Calculated properties

Cd₂Zn₃S₅ in C2, mercury replacing zinc (site 2 of 2), 1/9 substitution
functional: HSE06
computed largest spacing between adjacent energy levels near the Fermi level: 2.488 eV
computed gap between the highest occupied and lowest unoccupied levels: 2.488 eV

PdGeTe in P2₁3, neutral palladium on the tellurium site, 24-atom cell, chemical potentials of the pure elements
functional: PBEsol
defect formation energy: 1.46 eV

La₃Pd in Pnma
functional: PBEsol
average volume per atom: 30.2 Å³ per atom

Ga₄Al₃AsSb₆ in Cm, zinc replacing gallium (site 3 of 4), 1/12 substitution
functional: r2SCAN
lattice parameter a: 7.457 Å
b: 4.306 Å
unit cell dimension c: 24.66 Å
average bond length at the dopant site (4 nearest neighbors): 2.615 Å
relative change in volume per atom: -0.348 %

YNi₆Ge₆(101̄1) surface in P6/mmm, 3.8 Å thick film
functional: HSE06
DOS near EF (about ±0.2 eV): 0.476 states/eV per atom

Ta₃Mo₅ in R3m, neutral tantalum on the molybdenum site (site 1 of 5), 32-atom supercell
functional: LDA
DOS near EF (about ±0.4 eV): 0.593 states/eV per atom

Ti₃Nb₃GeSi₂ in P6̄2m
functional: PBEsol
lowest ω_opt(Γ) (< 0 if imaginary): 128.1 1/cm

Zr₂CoNiSb₂ in Fdd2, iron replacing cobalt, 1/4 substitution
functional: PBEsol
DOS near EF (about ±0.4 eV): 0.428 states/eV per atom

Pd8SbSe2 in C2/m, (100) surface, 7.0 Å film
functional: r2SCAN
DOS near EF (about ±0.2 eV): 0.374 states/eV per atom

LaSc3Al8 in P3m1
functional: optB86b-vdW
DOS near EF (about ±0.4 eV): 0.594 states/eV per atom

NbPt₃Al₂(110) surface in P4/mmm, 8.0 Å thick film
functional: r2SCAN
DOS near EF (about ±0.2 eV): 0.550 states/eV per atom

Mn₃Ga₄(101̄1) surface in R3̄m, 3.5 Å thick film
functional: PBEsol+DMFT
computed band gap: 0.00 eV